Simulation summary

crystal	symmetry	theory	result
YPt3O6	Cmmm	DFT (r2SCAN)	calculated band gap with SOC 0.00 eV
BaSrZrSnO6	F-43m	DFT (r2SCAN)	nearest-neighbour Sn–O distance 2.05 angstrom; nearest-neighbour Zr–O distance 2.08 angstrom; nearest-neighbour Ba–O distance 2.92 angstrom; nearest-neighbour Sr–O distance 2.92 angstrom